First-principles data

Q: What does rMS-RPBEl give for HfRh2P2 in P-3m1 (on the lattice of HfCo2P2)?
A: The N(E) within ~0.2 eV of EF is 0.426 states/eV per atom.

Q: What does PET-MAD-S 1.6+D3(BJ) (machine-learned potential) give for C₁₈H₄I₄N₄S₄ in P1̄, No. 2 (at a pressure of 2 GPa)?
A: The cell volume per atom is 14.2 Å^3/atom.